formula & space group & case & theory & result \\
\hline
rhombohedral BaGe7P12 & R-3, No. 148 & (0001)-plane biaxial strain: +2% & DFT (r2SCAN) & energy relative to the unstrained structure 6.415 meV/atom; mean in-plane stress σ_∥ (positive = tensile) 2.356 GPa \\
monoclinic Zr2Nb2Ge3 & C2/m, No. 12 & (001)-plane biaxial strain: +0.75% & SevenNet-0 (machine-learned potential) & energy relative to the unstrained structure 0.959 meV/atom; mean in-plane stress σ_∥ (positive = tensile) 1.119 GPa \\
USbBi & P4/nmm & +3.6% biaxial strain in the (001) plane & PET-OMat-S (machine-learned potential) & energy relative to the unstrained structure 34.20 meV/atom; mean in-plane stress σ_∥ (positive = tensile) 4.874 GPa \\
monoclinic Ag5Cu3 & P2/m, No. 10 & (001)-plane biaxial strain: +1.6% & PET-OMAD-S (machine-learned potential) & energy relative to the unstrained structure 2.701 meV/atom; mean in-plane stress σ_∥ (positive = tensile) 1.721 GPa \\
δ-GaSe & P63mc & +1.2% uniaxial strain along [1-100] & PET-OMAD-S+D3(BJ) (machine-learned potential) & energy relative to the unstrained structure 0.885 meV/atom; uniaxial normal stress (compression negative) 1.017 GPa \\
trigonal Mn2Ga3 & P-3m1, No. 164 & (0001)-plane biaxial strain: -2.4% & PET-OMat-S (machine-learned potential) & energy relative to the unstrained structure 12.40 meV/atom; mean in-plane stress σ_∥ (positive = tensile) -5.598 GPa \\
orthorhombic InAl7N2P6 & Pmm2, No. 25 & +1.2% [010] uniaxial strain & r2SCAN-L & energy relative to the unstrained structure 1.199 meV/atom; uniaxial normal stress (compression negative) 1.803 GPa \\
orthorhombic Ir4SiGe & Pmn2_1, No. 31 & +1.8% shear, axes [100] and [001] & PET-MAD-S 1.6 (machine-learned potential) & energy relative to the unstrained structure 1.567 meV/atom; stress in shear 1.987 GPa \\